Simulation summary

With PBE0-D3(BJ), we obtain for the gas-phase reaction TaCl5(thf) → TaCl5 + THF (thf: tetrahydrofuran) a Ta-L bond length in the reactant (L = leaving ligand, bound through O) of 2.218 Å, an overall Wiberg-Mayer bond order between the leaving ligand and the rest of the complex of 0.35, a relaxed force constant (1/compliance constant) of the scissile bond of 105 N/m, a Bader charge of the leaving ligand in the reactant of 0.09 e and an unrelaxed electronic dissociation energy of 155 kJ mol⁻¹.
Calculations on the gas-phase reaction TaCl4(hfac) → TaCl4 + hfac (hfac: hexafluoroacetylacetonato) with PBE0-D3(BJ) yield a Ta-L bond length in the reactant (L = leaving ligand, bound through O) of 2.097 Å, an overall Wiberg-Mayer bond order between the leaving ligand and the rest of the complex of 0.95, a Bader charge of the leaving ligand in the reactant of -0.65 e and an unrelaxed electronic dissociation energy of 515 kJ mol⁻¹.